reaction Si(NH2)3(NHSiH3) + H2O → NH3 + Si(OH)(NH2)2(NHSiH3) in aqueous solution, non-ionized species at 1 mol·L⁻¹ in pure water, solvent not modeled explicitly / LC-ωPBE-D3(BJ)/SMD//B3LYP-D4 (remark: checked against only a few measurements) / ΔG of reaction (25 °C) -47.8 kJ mol⁻¹
reaction Ru(acac)3(g) + 3/2 CH3CH2OH(g) → Ru(s) + 3/2 CH3CHO(g) + 6 C2H4(g) + 3 CO2(g), acac: acetylacetonate / ωB97M-V with measured sublimation enthalpies (remark: this method missed its lab check) / reaction enthalpy ΔH at T = 298 K 3.22 eV
the reaction CH2OH* → HCHO* + H* on Al-terminated Al3Ta(110) / harmonic transition-state theory on rev-vdW-DF2 (remark: this method missed its lab check on barriers) / lg(k_fwd/s⁻¹) at 200 °C 7.9 / lg(k_fwd/s⁻¹) at 300 °C 8.7 / lg(k_fwd/s⁻¹) at 400 °C 9.3
pair of neutral V and Se atoms in vacuum, lowest potential curve found, separated-atom asymptote set to zero / scalar-relativistic r2SCAN (remark: not checked against measurements; r2SCAN's free V atom has a configuration that isn't the lowest in CCSD(T)) / interatomic potential at 0.9 Å 175.6 eV / interatomic potential at 1 Å 110.8 eV / interatomic potential at 1.1 Å 69.84 eV / interatomic potential at 1.2 Å 44.06 eV / interatomic potential at 1.3 Å 27.78 eV / interatomic potential at 1.4 Å 16.46 eV
W(110) (clean surface), Co atom (in C6H5CoO; bonded to 6 C, and to 3 W of the surface) of reacted CoCp(CO)2 (split into C6H5CoO (on W) and CO (on W)), areal coverage of 0.88 per square nanometer / PBEsol ΔSCF on r2SCAN+rVV10 geometries (remark: not checked against measurements; other products may be lower; less sure for a transition metal in a compound) / core-level Co 2p3/2 binding-energy shift (relative to Co bonded to 7 C in gaseous CoCp(CO)2, after adding the adsorbate-free surface's work function) -2.59 eV
low-density a-InGaZnO4 model with ρ = 4.75 g·cm⁻³, O atom (neighbours Ga at 1.84 Å (which has 3 O), In at 2.12 Å (5 O), In at 2.13 Å (6 O); 2.94 Å from the defect) at an O vacancy (charge 0; the missing O was bonded to 2 Ga and 1 Zn; nearest metals Zn at 1.3 Å, Ga at 1.6 Å, Ga at 1.7 Å, Ga at 3.5 Å and In at 3.8 Å) / r2SCAN ΔSCF (remark: not checked against measurements; a learned potential made the glass) / O 1s chemical shift in binding energy, referenced to the average of all O sites in the defect-free film -0.11 eV
aqueous [Co(C2H3O2)2(H2O)4], octahedral, quartet, ligand bound by 2 carboxyl O; ligand, in any protonation state: acetate / B3LYP-D4/C-PCM with no outer waters / O–H bond length for the most positively charged H 0.971 Å / zero-point vibrational energy 525.3 kJ mol⁻¹ / ligancy of Co 6
gaseous CH2CHO, name: vinoxy radical / ωB97M-V//ωB97X-D3(BJ) / O(2p) character of the hole left by vertical ionisation 79 % / H(1s) character of the hole left by vertical ionisation 11 % / C(2p) character of the hole left by vertical ionisation 6 % / RMS radius of the orbital vacated by vertical ionization 1.2 Å
monoclinic ZrO2(-111) hydroxylated to 4.5 bridged OH groups/nm², O atom (in Cl2HHfO; bonded to H and Hf, and to Zr of the surface) of the adsorbed product of the step O-HfCl3* + H2O → O-HfCl2(OH)* + HCl (earlier: HfCl4 binds at O-H and loses Cl as HCl), areal coverage of 0.75 per square nanometer / r2SCAN ΔSCF on r2SCAN+rVV10 geometries (remark: its lab check passed, but had no case like this; the product may have lower forms) / O 1s core ionization energy (relative to the vacuum level of the surface with no adsorbate, calibrated using one experimental peak) 535.95 eV / O 1s core-level shift with respect to the substrate line 1.29 eV / O 1s XPS shift due to initial-state effects, measured from the substrate's own peak 0.22 eV / ΔBE_final(O 1s) vs. substrate peak 1.07 eV
hexagonal Li2 Si1 Zn1 (space group P63/mmc, hexagonal), geometry optimized at the r²SCAN level / PBEsol + Boltzmann transport with a constant mean free path (remark: the same calculation in r2SCAN missed its lab check; so anisotropic that a polycrystal's value can lie far from the mean) / normal Hall coefficient at 295 K (low field along a, negative for n-type conduction) -17.1 ×10⁻¹⁰ m³/C / ordinary part of the weak-field Hall coefficient at 295 K for H//c (R_H < 0 if electron-like) 16.5 ×10⁻¹⁰ m³/C / 295 K ordinary Hall coeff. (low field, avg. over directions, − for electrons, + for holes) -5.93 ×10⁻¹⁰ m³/C
surface reaction CH2CHCHCHO_ads → CH2CHCHCO_ads + H_ads on single-crystal Rh(211) / RPBE//rev-vdW-DF2 / E_a from the adsorbed reactant 1.20 eV
cubic S1 Zn1 (space group F-43m, cubic), hexagonal stacking inclusion, four layers thick, on (111), for the two interfaces together / HSE06 on r2SCAN geometries / change in electron potential energy across the fault in the direction of the cation face 0.059 eV
gas-phase dissociative ionization e⁻ + WCl5(SMe) → WCl5⁺ + SMe + 2 e⁻ / B2GP-PLYP-D3(BJ)//ωB97X-D3(BJ) (remark: not checked against measurements) / thermochemical threshold E_th(0 K) 10.17 eV
a-SiO2 with a surface OH coverage of 4.1 per nm², RuO4 adsorbed on a full inhibitor layer of pivalic acid (bound by tBuCOOH + OH* → C5H9O2* + H2O; 2.8 per nm²), less one molecule per cell,, cell footprint 1.45 nm² / transition-state theory on HSE06-D3(BJ)//r2SCAN+rVV10 (remark: not checked against measurements; one patch of a glass that a learned potential made; the slab has a lower form; with estimated vibrations) / activation energy for molecular desorption from the Arrhenius equation at 250 °C 0.49 eV / log10 of the rate coefficient for molecular desorption in s⁻¹ at 150 °C 9.6 / log10 of the rate coefficient for molecular desorption in s⁻¹ at 250 °C 10.7 / log10 of the rate coefficient for molecular desorption in s⁻¹ at 350 °C 11.5
nitrogen substituting for oxygen in amorphous gallium zinc oxide with Ga:Zn = 2:1, at the oxygen site whose three bonds to gallium measured 1.84, 1.86 and 1.89 Å before defect formation / hybrid DFT (HSE06) (remark: a learned potential made the glass; not checked against measurements, and a related check on crystals missed; the RPA puts such levels lower in energy; one site in one model) / (+/-) charge transition level below the CBM 1.29 eV
Ni(NCS)(H2O)5⁺ (aq), octahedral, triplet, ligand bound by 1 N; ligand, in any protonation state: thiocyanate / B3LYP-D4/C-PCM with 12 explicit outer waters / average Ni–N(ligand) bond length 2.064 Å / average Ni–O_w bond distance 2.113 Å / no. of H-bonds donated to outer H₂O 10 / hydrogen-bond number N_HB (donor: outer waters, acceptor: solute) 7